{"formula": "C₂₀H₂₀S₂", "sg": "P-1", "case": "at 0.5 GPa", "xc": "GW (G₀W₀@HSE06)", "theoretical bandgap [eV]": 4.7}
{"formula": "Ba2SnTe3", "sg": "C2/c", "case": "at 1.5 GPa", "xc": "HSE06", "theoretical bandgap [eV]": 2.1}
{"formula": "C₄H₆I₂N₂Zn", "sg": "Cmcm", "case": "at 4 GPa", "xc": "GLLB-SC", "theoretical bandgap [eV]": 5.2}
{"formula": "PdGeSe₄", "sg": "P2/m", "case": "+3% biaxial strain in the (100) plane", "xc": "HSE06+D3(BJ)", "theoretical bandgap [eV]": 0.0}
{"formula": "Mn₂PbCl₆", "sg": "P-31m", "case": "+2% uniaxial strain along [0001], other dimensions held", "xc": "PBEsol", "theoretical bandgap [eV]": 1.7}
{"formula": "BiBa₂KO₅", "sg": "Immm", "case": "-1.5% biaxial strain in the (010) plane", "xc": "DD-RSH-CAM", "theoretical bandgap [eV]": 4.6}
{"formula": "C₁₂H₁₆NiO₂S₈", "sg": "P-1", "xc": "HSE06+D3(BJ)", "theoretical bandgap [eV]": 1.0}
{"formula": "Ga₂MgAg₂Y₂", "sg": "P-1", "case": "C2/m order", "xc": "HSE03+SOC", "theoretical bandgap [eV]": 0.0}
{"formula": "Cu2MnGeS4", "sg": "I-42m", "case": "+2% biaxial strain in the (001) plane", "experiment": "unstrained Cu2MnGeS4 (Pmn21): band gap = 1.9 eV", "xc": "PBEsol", "theoretical bandgap [eV]": 0.0}
{"formula": "CuIr₆Fe", "sg": "P4/mmm", "xc": "rVV10", "theoretical bandgap [eV]": 0.0}
{"formula": "Cu₂Pt₃Ba", "sg": "P6/mmm", "case": "+2.4% uniaxial strain along [0001], other dimensions held", "xc": "HSE06", "theoretical bandgap [eV]": 0.0}
{"formula": "SnMoS4", "sg": "Cm", "case": "on the lattice of SnMoSe4", "xc": "HSE06", "theoretical bandgap [eV]": 0.0}